Computed values

Compound, Symmetry, System, Functional, Remark, Result
Al5 Ga1 N6, No. 157, +2% isotropic strain within the (11-20) plane, DFT-PBE, -, "total energy per atom referenced to zero strain 10.28 meV/atom; average in-plane normal stress (+ tensile, − compressive) 7.517 GPa"
S3 Se3 Sn2 Ti1, No. 156, -1.6% strain applied along the [1-100] axis, PBE+D3(BJ), "doubtful: the cells may differ in a second way, such as a distortion that only some of them made, so their differences needn't come from the stated change", total energy per atom referenced to zero strain 1.820 meV/atom
Bi3 Sr4, No. 220, +1.2% strain applied along the [111] axis, PET-MAD-S 1.6 (machine-learned potential), -, total energy per atom referenced to zero strain 0.426 meV/atom; uniaxial tensile stress (negative in compression) 0.323 GPa
WS2, -, "sheet, +1% biaxial strain in its plane", Stillinger-Weber (force field), -, total energy per atom referenced to zero strain 2.699 meV/atom; average in-plane stress (tensile positive) 1.495 N/m
Al1 Bi1 Ga1 In1 Sb4, No. 39, -1% isotropic strain within the (100) plane, PET-OMat-S (machine-learned potential), -, "total energy per atom referenced to zero strain 1.026 meV/atom; average in-plane normal stress (+ tensile, − compressive) -0.451 GPa"
molybdenum diboride, No. 194, +4.5% isotropic strain within the (11-20) plane, PET-OMat-S (machine-learned potential), -, "total energy per atom referenced to zero strain 72.35 meV/atom; average in-plane normal stress (+ tensile, − compressive) 25.27 GPa"
Ni, Fm-3m, -0.5% biaxial strain in the (111) plane, MACE-MPA-0 (machine-learned potential), -, "total energy per atom referenced to zero strain 0.772 meV/atom; average in-plane normal stress (+ tensile, − compressive) -2.287 GPa"
Mo1 S2 Se6 W3, No. 6, "[010] axis strained by +3%, remaining dimensions unchanged", PET-MAD-S 1.6+D3(BJ) (machine-learned potential), -, total energy per atom referenced to zero strain 11.17 meV/atom; uniaxial tensile stress (negative in compression) 5.683 GPa
FePtNi2, Pmma, +1.5% biaxial strain in the (100) plane, EAM (force field), -, "total energy per atom referenced to zero strain 4.390 meV/atom; average in-plane normal stress (+ tensile, − compressive) 3.972 GPa"
Li4SrSe2I2, P4/mmm, +1.5% shear strain between [001] and [100], PET-OMat-S (machine-learned potential), -, total energy per atom referenced to zero strain 0.155 meV/atom; shear component of the stress tensor 0.117 GPa
Mo1 Ti1, No. 65, -1.6% strain applied along the [010] axis, EAM (force field), doubtful: it relaxed to a cell whose proportions differ from the given one's by over 8%, total energy per atom referenced to zero strain 2.948 meV/atom; uniaxial tensile stress (negative in compression) -3.559 GPa
Hf3 N4 Ti1, No. 11, -1.2% isotropic strain within the (100) plane, PET-OMat-S (machine-learned potential), -, "total energy per atom referenced to zero strain 4.890 meV/atom; average in-plane normal stress (+ tensile, − compressive) -5.970 GPa"